LAK on r2SCAN geometries predicts that an O atom (bonded to 3 In and 1 Zn; 3.39 Å from the defect) at interstitial H (charge -1; as a hydroxyl; nearest metals Zn at 2.4 Å, Zn at 2.4 Å, In at 2.6 Å, In at 2.7 Å and Zn at 2.7 Å) in amorphous In-Zn-O with In:Zn = 1:2 (remark: such values missed their lab check; a learned potential made the glass; it may ionize in a larger cell; metals trap two of the electrons, and in HSE06 such forms are almost never as stable as charge +1; includes a lasting rearrangement of the glass; the sign means little, as η is near 1) has a ¹⁷O C_Q of 1.90 MHz. r2SCAN+rVV10 predicts that the ligand transfer O* + SiF4 → O-SiF3* + F*, which hands F to a top Si atom (originally bonded to 4 O) on amorphous SiO2 with 1.4 free OH groups per square nanometre (1.45 nm² cell) (remark: not checked against measurements; one patch of a glass that a learned potential made; the site is in a strained three-membered ring; the surface is metastable, as it has a lower form) has an adsorption energy before reaction (negative if bound) of -0.53 eV and a product energy with respect to the separated reactants of -1.94 eV. optB88-vdW//rev-vdW-DF2 predicts that Ti(CH3)Cl3 adsorbed on Al-terminated γ-TiAl(110) precovered with 17.5 Al per nm² (1.37 nm² cell) (remark: the same calculation in rev-vdW-DF2 missed its lab check on clean surfaces; it binds differently on the clean surface) has an adsorption energy difference from the bare surface (positive if weaker) of 1.82 eV. r2SCAN+rVV10 predicts that the etch step F(g) → F (on the site's own Sn), with none of the surface's bonds parted (the first reaction of F• near the Sn-Si back bond of (*Si)2SnF2; once the site has reacted with 1 F2; Sn in place of the reacting Si atom) on Si(100)-(2×1):F with one F on each dimer atom (1.18 nm² cell) (remark: this method missed its lab check on barriers; a barrierless path may exist; another bond may react more easily; its electronic state is in doubt; semilocal DFT tends to lower or remove radicals' barriers; the etchant has already bound at the start; the saddle may be that of another motion) has an ETS − EIS of 0.07 eV and an energy of the transition state relative to the isolated reactants of -3.09 eV. HSE gives polar orthorhombic (Pca21) HfO2 with Ca on 3.12% of the cation sites and Ta on 6.25% of the cation sites (stress-free, one quasi-random Hf29Ta2CaO64 cell) (remark: not checked against measurements) a cell parameter a of 5.248 angstrom, a b of 5.032 angstrom and a lattice constant c of 5.064 angstrom. HSE predicts that a complex of an O-for-N substitution and a Li-for-Ga substitution in GaN (charge +1, spin 1, about C1 symmetry, nucleus: Ga with 4 N at 1.93 to 1.95 Å, 1.95 Å from the atom with the most spin, the 2nd highest in isotropic coupling's size of 3 such) has a CQ(⁶⁹Ga) of 14.2 MHz, a quadrupole asymmetry parameter of 0.26, a Voronoi atomic spin population ρ of -0.005 electrons, a net s-electron spin within the atom's projector augmented-wave sphere of -0.006 electrons, a local p-channel spin population (PAW-sphere projection) of -0.009 electrons and a d-orbital spin population in the atom's PAW sphere of 0.009 electrons. HSE predicts that Ru_i migration in zircon (O4SiZr) (path: the lowest for long-range travel, charge +1) (remark: a change of spin could lower the barrier; a rival form or path lies close; the supercell may bias an open shell's anisotropy; not checked against measurements) has a ∂Em/∂ε_biax in the (001) plane, tensile strain positive of -98 meV/% and a change in migration barrier per unit tensile strain, uniaxial stress along [100] of -47 meV/%. HSE06 ΔSCF on r2SCAN geometries gives a Ga atom (neighbours O at 1.77, 1.87 and 1.90 Å; H at 1.74 Å; nearest metal Ga at 3.15 Å; 1.74 Å from the defect) at an O vacancy holding one H (charge +1; as H on metal; the missing O was bonded to 1 In and 2 Ga; nearest metals Ga at 1.8 Å, Ga at 1.9 Å, In at 2.4 Å, Ga at 3.2 Å and Ga at 3.5 Å) in amorphous InGaZnO_x (In/Ga/Zn molar ratio 1/4/1) (remark: not checked against measurements; a learned potential made the glass; without the cell's charged background, about 0.2 eV higher per unit of positive charge) a core-electron binding energy shift ΔCEBE of Ga 2p from the Ga mean in the defect-free film of 0.41 eV. G0W0@ωB97X-D3(BJ)//ωB97X-D3(BJ) predicts that gaseous InMe2(OiPr) (name: isopropoxodimethylindium) (remark: not checked against measurements) has a negative of the energy of occupied level 2 relative to vacuum, counted from the highest, degenerate levels grouped of 9.9 eV, a negative of the energy of occupied level 3 relative to vacuum, counted from the highest, degenerate levels grouped of 11.8 eV, a negative of the energy of occupied level 4 relative to vacuum, counted from the highest, degenerate levels grouped of 12.3 eV, a negative of the energy of occupied level 5 relative to vacuum, counted from the highest, degenerate levels grouped of 12.5 eV, a negative of the energy of occupied level 6 relative to vacuum, counted from the highest, degenerate levels grouped of 13.3 eV and a negative of the energy of occupied level 7 relative to vacuum, counted from the highest, degenerate levels grouped of 14.0 eV. HSE06-D3(BJ)//r2SCAN+rVV10 predicts that the reaction Zr* + 4 F* + Ga(NMe2)3(g) → Zr vacancy + ZrF3(NMe2)(g) + GaF(NMe2)2(g) at a top Zr atom (originally bonded to 6 F; already out on the surface, 6.4 Å from its lattice site) on F-terminated m-ZrO2(-111) (18.0 F nm⁻²) (in a rebuilt form of the surface, 1.33 nm² cell) (remark: r2SCAN+rVV10 missed its lab check on which materials etch; the surface has many rebuilt forms, and lower ones may exist; the surface is metastable, as it has a lower form) has an overall reaction energy, normalised to the number of atoms removed of 2.84 eV. PBE0-D3(BJ)/SMD//B3LYP-D4 gives the aqueous cleavage of the Ge-Ge bond of GeH(GeH3)2-GeH3 (a cluster model of germanium) by acid hydrolysis with H3O⁺ (3 further explicit waters, etchant at 1 mol/L, dissociative path) (remark: this method missed its lab check; ωB97M-V's barriers for Ge and SiGe are far above those from measured etch rates) an activation free energy at 25 °C (largest rise from the reactants or any earlier minimum) of 187.3 kJ mol⁻¹ and a lg(k/s⁻¹) per bond from Eyring theory at 25 °C and c(etchant) = 1 mol/L of -20.0. r2SCAN+rVV10 gives a 6-layer stack of MoS2 in AbA BcB CaC AbA CaC BcB stacking (sites lettered from the bottom, anions in capitals) a Δz between the facing atomic planes of layers 1 and 2 (bottom layer = 1) of 3.104 angstrom, a Δz between the facing atomic planes of layers 2 and 3 (bottom layer = 1) of 3.094 angstrom, a Δz between the facing atomic planes of layers 3 and 4 (bottom layer = 1) of 3.093 angstrom, a Δz between the facing atomic planes of layers 4 and 5 (bottom layer = 1) of 3.095 angstrom and a Δz between the facing atomic planes of layers 5 and 6 (bottom layer = 1) of 3.105 angstrom. binary-encounter-Bethe (BEB) theory on G0W0 levels//ωB97X-D3(BJ) gives gaseous SnMe2(SiH3) (name: dimethyl(silyl)tin) (remark: not checked against measurements) a 50 eV total electron ionisation (EI) cross-section of 16.1 Å², a 70 eV total electron ionisation (EI) cross-section of 16.1 Å², a 100 eV total electron ionisation (EI) cross-section of 14.9 Å², a 200 eV total electron ionisation (EI) cross-section of 11.0 Å², a 500 eV total electron ionisation (EI) cross-section of 6.14 Å² and a 1000 eV total electron ionisation (EI) cross-section of 3.64 Å². DD-PBE0 on HSE06 geometries gives Mn on Si's site in Si2N2O (Cmc21) (charge 0, spin 3/2, about C1 symmetry, nucleus: Si with 1 O at 1.62 Å and 3 N at 1.70 to 1.73 Å, 3.02 Å from the atom with the most spin) a Voronoi atomic spin population ρ of 0.011 electrons. r2SCAN+rVV10 predicts that a B-for-Te substitution in CdMg3Te4 (No. 215) (an ordered alloy) (remark: the spin is unsure) has a B local moment for q = +4 (PAW sphere) of 0.34 μB, a B local moment for q = +2 (PAW sphere) of 0.30 μB, a B local moment for q = 0 (PAW sphere) of 0.80 μB, a B local moment for q = -1 (PAW sphere) of 0.54 μB and a B local moment for q = -2 (PAW sphere) of 0.28 μB. HSE06 (partly with r2SCAN force constants) + T-matrix gives a F-for-P substitution in zinc blende BP (No. 216) (charge +1, 1 unpaired electron, F relaxed off the site) (remark: not checked against measurements; leaves out scattering by the defect's spin or reorientation; from a small supercell, whose images affect the defect strongly) a lowest resonant phonon-scattering frequency, sharp or broad, from the scattering phase shifts of 4.1 THz. LAK on r2SCAN geometries predicts that an O atom (bonded to 4 Zn; 2.80 Å from the defect) at an O vacancy with one H 2.4 Å away (charge -1; as H on metal; the missing O was bonded to 4 Zn; the metals nearest to the vacant site are Zn at 1.6 Å, Zn at 1.6 Å, Zn at 1.8 Å, Zn at 2.3 Å and Zn at 3.2 Å) in amorphous Ga-Zn-O with Ga:Zn = 1:5 (remark: such values missed their lab check; a learned potential made the glass; the structure isn't a minimum in HSE06; it may ionize in a larger cell; metals trap two of the electrons, and in HSE06 such forms are almost never as stable as charge +1) has a ¹⁷O C_Q of -2.21 MHz. HSE predicts that a complex of a W-for-Hf substitution and an Al-for-Hf substitution in m-HfO2 (charge 0, spin 1/2, about C1 symmetry, nucleus: Hf with 7 O at 2.03 to 2.31 Å, 3.49 Å from the atom with the most spin) (remark: hardly checked against measurements for such a metal; the isotropic part lacks core polarization) has a principal component of A(¹⁷⁷Hf) with the smallest absolute value of 5.85 MHz, a ¹⁷⁷Hf principal hyperfine coupling constant (middle by magnitude) of 6.37 MHz and a principal component of A(¹⁷⁷Hf) with the largest absolute value of 6.51 MHz. ωB97M(2) with measured sublimation enthalpies and rev-vdW-DF2's formation energy of the solid predicts that the reaction Ti(N(CH3)2)3Cp(g) + 25/8 SiH2I2(g) → TiSi(s) + SiI4(g) + 3 CH3NCH2(g) + 5/2 C2H4(g) + 9/8 SiI2(g) + 17/8 H2(g) (remark: the same calculation in ωB97M-V missed its lab check) has a ΔHr at 298 K of 5.30 eV. r²SCAN gives vacancy-assisted Fe migration in AlOs (No. 221) (on Al's site, paired with a vacancy of Al) (remark: not checked against measurements; activation energies built on it missed their lab check) an Em (3D) of 4.81 eV and a highest transition-state energy among the impurity hops, referenced to the ground-state impurity–vacancy complex of 4.81 eV. HSE predicts that a complex of an Al-site vacancy and an Y-for-Al substitution in α-Al2O3 (charge 0, spin 1/2, about C1 symmetry, nucleus: Al with 6 O at 1.83 to 1.98 Å, 1.98 Å from the atom with the most spin) (remark: a lower, rearranged state exists) has a quadrupole coupling constant CQ(²⁷Al) of 5.45 MHz, a quadrupole asymmetry parameter of 0.56, a Voronoi atomic spin population ρ of -0.006 electrons, a net s-electron spin within the atom's projector augmented-wave sphere of -0.001 electrons, a local p-channel spin population (PAW-sphere projection) of -0.003 electrons and a d-orbital spin population in the atom's PAW sphere of -0.002 electrons. DD-PBE0 on HSE06 geometries gives Se on C's site in 4H-SiC (P63mc) (4H polytype, charge +1, spin 1/2, on the hexagonal site of C, about Cs symmetry, nucleus: Si with 3 C at 1.84 Å and 1 Se at 2.35 Å, with the most spin) (remark: the isotropic part lacks core polarization) a ²⁹Si a_iso of -55.8 MHz and a ²⁹Si anisotropic hyperfine parameter b (with A∥ = a + 2b) of -31.5 MHz. LAK ΔSCF on r2SCAN geometries gives a metal with a share of the trapped electrons at an O vacancy (charge 0) in amorphous Ga2O3 (remark: not checked against measurements; a learned potential made the glass; some sites include a lasting rearrangement of the glass) a Ga 2p BE shift vs. the defect-free film's Ga mean (average of 62 Ga sites) of -0.36 eV, a minimum Ga 2p core-level binding-energy shift over 62 Ga sites (relative to the Ga mean in the defect-free film) of -0.96 eV, a Ga 2p core-level binding energy shift relative to the Ga average in the defect-free film (maximum over 62 sites where the atom is Ga) of 0.29 eV, a Ga 2p ΔBE spread (1σ over the 62 selected sites that are Ga) of 0.32 eV, a mean Ga 2p binding energy of the 41 sites bound to 3 O minus that of all Ga atoms in the defect-free film of -0.32 eV and a mean Ga 2p binding energy of the 19 sites bound to 4 O minus that of all Ga atoms in the defect-free film of -0.43 eV. PBEsol ΔSCF on r2SCAN+rVV10 geometries predicts that a surface O atom (bonded to Ti, and to Ti of the adsorbate; 0.1 Å below the adsorbate-free surface's top heavy atom) beside the adsorbed product of the step O-TiI3* + H2O → O-TiI2(OH)* + HI (earlier: TiI4 binds at O-H and loses I as HI) on hydroxylated (001) face of anatase-phase TiO2 bearing 4.7 terminal OH groups per square nanometer (coverage 0.78 per nm²) (remark: its lab check passed, but had no case like this; the real surface's full reconstruction is left out; the product may have lower forms) has a BE(O 1s) relative to E_vac of the surface prior to adsorption (single-line experimental calibration) of 536.01 eV and an O 1s relative binding energy (substrate line set to zero) of 0.32 eV.